Within r2SCAN+rVV10+SOC, Rh3AsP [I212121] (+1.6% biaxial strain in the (100) plane) is found to have a volume of 14.7 Å³/atom.